Computed values

orthorhombic TiLaAsO₂ (Cmcm, No. 63) by r2SCAN meta-GGA (remark: without LO-TO splitting) → top zone-centre optical mode 632 cm^-1